GaAl2B2As5 (R3m), fixed InAl2B2As5 cell by r2SCAN meta-GGA → calculated band gap 0.45 eV
Ga2Al2NAs3 (P-4m2), (001)-plane biaxial strain: +2.25% by GAM → onset of strong absorption (10 per μm) 1.586 eV, reflectance at 589 nm 30.68 %, refractive index at 589 nm 3.301, extinction coefficient at 589 nm 0.742, refractive index at 193 nm 1.358, extinction coefficient at 193 nm 2.599